compound & system & functional & largest force drawing F back toward the surface [eV/Å] & vertical rise Δz of F at maximum force [Å] & trajectory angle to the surface normal upon detachment of the fluorine [°] & in-plane kinetic energy of F on leaving the surface [eV] & kinetic energy of the substrate when F clears the surface [eV] & maximum substrate atom displacement at the moment of F escape [Å] \\
\hline
fluorinated monoclinic ZrO2(-111), with 18.0 F per nm² & recoil ejection of F from the surface, kick 25° from the outward normal at a random open azimuth to the F atom, which has 1 F-Zr bond to the surface and is outermost, 1.33 nm² cell at 0 K, one trajectory after a recoil of 8.559 eV & r2SCAN molecular dynamics & 3.98 & 0.56 & 48 & 1.29 & 0.23 & 0.30 \\